We ran harmonic transition-state theory on r2SCAN+rVV10//rev-vdW-DF2 on CNC(CH2)NC(ads) → CH2CNC(ads) + CN(ads) on O-covered Ru(0001), initial O coverage 9.8 atoms nm⁻² (cell cross-section 1.02 nm^2) (remark: the same calculation in rev-vdW-DF2 missed its lab check on clean surfaces' barriers) and found that its 200 °C forward rate constant, log10(k/s⁻¹) is 1.2, its 300 °C forward rate constant, log10(k/s⁻¹) is 3.5, its 400 °C forward rate constant, log10(k/s⁻¹) is 5.1 and its log10 of the backward rate constant in site⁻¹ s⁻¹ at 300 °C and unit coverages is 10.2.
We ran harmonic transition-state theory on RPBE//rev-vdW-DF2 on the elementary step HN(CH3)2* + * → N(CH3)2* + H* on Mo(321) and found that its 200 °C forward rate constant, log10(k/s⁻¹) is 5.8, its 300 °C forward rate constant, log10(k/s⁻¹) is 7.0, its 400 °C forward rate constant, log10(k/s⁻¹) is 7.9, its log10 of the backward rate constant in site⁻¹ s⁻¹ at 300 °C and unit coverages is -3.5 and its log10 of the reactive sticking probability at 300 °C is -4.0.
When the reaction TiCpCl3* + SiI3* → TiCpCl2* + SiClI3* on Si-terminated C54-TiSi2(111) is calculated with harmonic transition-state theory on r2SCAN+rVV10//rev-vdW-DF2 (remark: the same calculation in rev-vdW-DF2 missed its lab check on barriers; DFT didn't follow the whole path; further bonds break past the saddle), the log10 of the forward rate coefficient in s⁻¹ per surface site at 200 °C, for unit coverages of the reactants is 2.6, the log10 of the forward rate coefficient in s⁻¹ per surface site at 300 °C, for unit coverages of the reactants is 4.2, the log10 of the forward rate coefficient in s⁻¹ per surface site at 400 °C, for unit coverages of the reactants is 5.3 and the log10 of the backward rate constant in site⁻¹ s⁻¹ at 300 °C and unit coverages is 10.2.
We ran harmonic transition-state theory on r2SCAN+rVV10//rev-vdW-DF2 on the ring-opening step C6(ring, ad) → C6(chain, ad) at the Rh(211) surface (chain-C6: a chain of bare carbon atoms, ring-C6: a ring of bare carbon atoms) (remark: the same calculation in rev-vdW-DF2 missed its lab check on barriers; the slab's lower magnetic state isn't used) and found that its 200 °C forward rate constant, log10(k/s⁻¹) is 6.4, its 300 °C forward rate constant, log10(k/s⁻¹) is 7.6, its 400 °C forward rate constant, log10(k/s⁻¹) is 8.5 and its log10(k_rev/s⁻¹) at 300 °C is -7.9.